Simulation summary

SrVO2(PO4) (P21/c)
functional: r2SCAN meta-GGA
Pugh's ratio B/G: 2.18
longitudinal sound velocity: 5.92 km/s
shear sound velocity: 3.16 km/s
mean sound velocity vm: 3.53 km/s
Debye characteristic temperature: 450 K
κL,min: 1.3 W/m·K